Computed values

* RbTaF6 (Fm-3m): r2SCAN density 3.00 g/cm³, energy above competing phases -32 meV/atom, cohesive energy 5.24 eV/atom